DFT results

pyrochlore calcium pyrotantalate by HSE06 => unit cell dimension a 10.44 Å, mass per unit volume 6.468 g cm⁻³, mean distance to the closest neighbouring atom 2.051 Å, distance from tantalum to the closest atom in its first coordination shell 1.972 Å, maximum first-shell bond length around tantalum 1.972 Å [experiment: a = 10.42 Å (pyrochlore)]
Au<sub>3</sub>Ni<sub>4</sub>In<sub>2</sub> (C2/m), under biaxial strain of +2% in the (001) plane, other dimensions fixed by r2SCAN+SOC => D(E) averaged from about 0.2 eV below to about 0.2 eV above E<sub>F</sub> 0.556 states/eV per atom